[SevenNet-l3i5 (machine-learned potential)] barium osmium fluoride BaOsF6 (No. 148): bulk modulus K = 32 GPa
[DFT-LDA] HT-TiPtGe (No. 62), under +4.5% shear between [001] and [100]: theoretical VBM–CBM gap = 0.00 eV
[DFT (PBEsol)] AgCdSbS4 (I-4), on the lattice of AgCdPS4: isotropic shear modulus μ (Hill approximation) = 10.13 GPa, Hill-averaged Young's modulus = 27.68 GPa, second-order elastic constant C11 = 49.09 GPa, second-order elastic constant C12 = 22.44 GPa, second-order elastic constant C13 = 32.59 GPa
[HSE06 hybrid DFT] RbAlS2 (C2/c): ρ_calc = 2.508 g/cm³, avg. NN distance rNN = 2.572 Å, cell length a = 7.579 Å, b lattice parameter = 11.75 Å, c-axis length = 5.754 Å, interaxial angle β in the conventional cell = 114.1 deg
[SCAN+rVV10] Nb10Ge7 (P-31m): cell volume per atom = 16.4 A^3/atom
[r2SCAN+rVV10] Ge3C2 (No. 119), under an applied pressure of 2 GPa: N(E) within ~0.2 eV of EF = 0.280 states/eV per atom
[SOGGA] Ta4VPd (Amm2), +1% uniaxial strain along [100]: cell volume per atom = 16.3 A^3/atom
[PET-OMat-S (machine-learned potential)] intermetallic Mo5Ag3Ni2 (No. 8), under an applied pressure of 10 GPa: cell volume per atom = 14.6 A^3/atom